Computed values

When an O atom (neighbours Ga at 1.84 Å (which has 4 O), Ga at 1.92 Å (5 O), Ga at 1.98 Å (3 O); 3.33 Å from the defect) at an O vacancy holding one H (charge 0; as H on metal; the missing O was bonded to 3 Ga; nearest metals Ga at 1.7 Å, Ga at 2.5 Å, Ga at 2.7 Å, Ga at 3.2 Å and Ga at 3.7 Å) in non-crystalline Ga₂O₃ is calculated with LAK on r²SCAN geometries (remark: not checked against measurements; a learned potential made the glass; this form is never the stable one in HSE06), the isotropic hyperfine interaction constant of the ¹⁷O nucleus is -92.0 MHz, the principal value of A(¹⁷O) with the smallest magnitude is -81.0 MHz, the ¹⁷O hyperfine coupling Ayy (intermediate-magnitude principal value) is -82.0 MHz and the principal ¹⁷O HFCC (largest in magnitude) is -112 MHz.
We ran r²SCAN on an O atom (neighbours Ga at 1.91 Å (which has 3 O), Zn at 1.92 Å (3 O), Zn at 2.04 Å (4 O), Zn at 2.33 Å (5 O); 3.12 Å from the defect) at an O vacancy holding one H (charge 0; as H on metal; the missing O was bonded to 1 Ga and 2 Zn; nearest metals Ga at 1.8 Å, Zn at 1.9 Å, Zn at 1.9 Å, Zn at 3.2 Å and Zn at 3.3 Å) in gallium zinc oxide (amorphous, 1 Ga per 5 Zn) (remark: not checked against measurements; a learned potential made the glass; it may ionize in a larger cell; this form is never the stable one in HSE06) and found that its isotropic hyperfine interaction constant of the ¹⁷O nucleus is -93.0 MHz, its principal value of A(¹⁷O) with the smallest magnitude is -82.0 MHz, its ¹⁷O hyperfine coupling Ayy (intermediate-magnitude principal value) is -82.0 MHz and its principal ¹⁷O HFCC (largest in magnitude) is -117 MHz.
We ran r²SCAN on an O atom (neighbours Ga at 1.78 Å (which has 3 O), Ga at 1.85 Å (4 O); H at 2.20 Å; 2.04 Å from the defect) at an O vacancy with one H 3.7 Å away (charge 0; as H on metal; the missing O was bonded to 3 Ga; the metals nearest to the vacant site are Ga at 1.5 Å, Zn at 2.1 Å, Ga at 2.6 Å, Ga at 3.1 Å and In at 4.0 Å) in amorphous In-Ga-Zn-O (In:Ga:Zn = 1:4:1) (remark: not checked against measurements; a learned potential made the glass; this form is never the stable one in HSE06) and found that its isotropic hyperfine interaction constant of the ¹⁷O nucleus is -26.6 MHz, its principal value of A(¹⁷O) with the smallest magnitude is -8.0 MHz, its ¹⁷O hyperfine coupling Ayy (intermediate-magnitude principal value) is -8.9 MHz and its principal ¹⁷O HFCC (largest in magnitude) is -62.9 MHz.
When an O atom (neighbours Ga at 1.82 Å (which has 4 O), Zn at 1.99 Å (3 O), In at 2.11 Å (5 O); 3.1 Å from the defect) at an O vacancy with one H 2.5 Å away (charge 0; as H on metal; the missing O was bonded to 1 Ga and 2 Zn; the metals nearest to the vacant site are Ga at 1.7 Å, Zn at 1.8 Å, Zn at 2.2 Å, Ga at 3.5 Å and Zn at 3.6 Å) in underdense amorphous InGaZnO₄ of density 5.24 g/cm³ is calculated with HSE06 on r²SCAN geometries (remark: not checked against measurements; a learned potential made the glass; this form is never the stable one in HSE06), the isotropic hyperfine interaction constant of the ¹⁷O nucleus is -46.6 MHz, the principal value of A(¹⁷O) with the smallest magnitude is -37.7 MHz, the ¹⁷O hyperfine coupling Ayy (intermediate-magnitude principal value) is -37.8 MHz and the principal ¹⁷O HFCC (largest in magnitude) is -64.4 MHz.
When an O atom (neighbours Ga at 1.86 Å (which has 3 O), Zn at 1.93 Å (5 O), Zn at 1.99 Å (4 O); 3.92 Å from the defect) at an O vacancy holding one H (charge 0; as H on metal; the missing O was bonded to 2 Ga and 2 Zn; nearest metals Ga at 1.8 Å, Ga at 2.1 Å, Zn at 2.5 Å, Zn at 2.9 Å and Zn at 2.9 Å) in amorphous In-Ga-Zn-O (In:Ga:Zn = 1:3:6) is calculated with HSE06 on r²SCAN geometries (remark: not checked against measurements; a learned potential made the glass; this form is never the stable one in HSE06), the isotropic hyperfine interaction constant of the ¹⁷O nucleus is -64.0 MHz, the principal value of A(¹⁷O) with the smallest magnitude is -49.2 MHz, the ¹⁷O hyperfine coupling Ayy (intermediate-magnitude principal value) is -49.4 MHz and the principal ¹⁷O HFCC (largest in magnitude) is -93.3 MHz.
We ran HSE06 on r²SCAN geometries on an O atom (neighbours Ga at 1.79 Å (which has 3 O), In at 2.04 Å (4 O), Zn at 2.09 Å (3 O); 1.66 Å from the defect) at an O vacancy holding one H (charge 0; as H on metal; the missing O was bonded to 1 Ga and 2 Zn; nearest metals Zn at 1.6 Å, Zn at 2.0 Å, Ga at 2.3 Å, In at 3.1 Å and Ga at 3.4 Å) in amorphous In-Ga-Zn-O (In:Ga:Zn = 5:1:3) (remark: not checked against measurements; a learned potential made the glass; it may ionize in a larger cell; this form is never the stable one in HSE06) and found that its isotropic hyperfine interaction constant of the ¹⁷O nucleus is -64.2 MHz, its principal value of A(¹⁷O) with the smallest magnitude is -50.8 MHz, its ¹⁷O hyperfine coupling Ayy (intermediate-magnitude principal value) is -52.2 MHz and its principal ¹⁷O HFCC (largest in magnitude) is -89.7 MHz.
When an O atom (neighbours Zn at 1.98 Å (which has 4 O), Zn at 2.05 Å (4 O), In at 2.09 Å (4 O), In at 2.25 Å (6 O); 1.72 Å from the defect) at an O vacancy holding one H (charge 0; as H on metal; the missing O was bonded to 2 In and 2 Zn; nearest metals In at 2.0 Å, Zn at 2.1 Å, Zn at 2.3 Å, In at 2.6 Å and Zn at 2.7 Å) in indium zinc oxide (amorphous, 1 In per 3 Zn) is calculated with HSE06 on r²SCAN geometries (remark: not checked against measurements; a learned potential made the glass; it may ionize in a larger cell; this form is never the stable one in HSE06), the isotropic hyperfine interaction constant of the ¹⁷O nucleus is -70.3 MHz, the principal value of A(¹⁷O) with the smallest magnitude is -59.8 MHz, the ¹⁷O hyperfine coupling Ayy (intermediate-magnitude principal value) is -60.1 MHz and the principal ¹⁷O HFCC (largest in magnitude) is -90.9 MHz.